First-principles data

[r2SCAN] cubic sodium hydride (NaH) (F-43m): density ρ = 1.14 g/cm³, signed distance to the hull of all other phases (positive above) = 69 meV per atom, atomization energy per atom = 1.93 eV atom⁻¹; vs expt.: NaH (Fm-3m): cohesive energy 1.98 eV per atom; NaH (rock-salt, Fm-3m): density 1.396 g/cm³
[r²SCAN+rVV10] anti-K2NiF4-type Ca4Sb2O: density ρ = 3.95 g/cm³, signed distance to the hull of all other phases (positive above) = -74 meV per atom, atomization energy per atom = 4.35 eV atom⁻¹
[r2SCAN] tetragonal Ba2TmTaO6 (I4/m) (remark: 4f moments left out): magnetization M = 0.00 μB per atom
[r²SCAN+rVV10] cubic strontium diiodide (SrI2) (Fm-3m): lowest zone-center optical phonon frequency = 88 1/cm, frequency of the highest optical mode at the Γ point (LO–TO splitting included) = 138 1/cm, minimum principal static dielectric constant ε_s,min = 8.59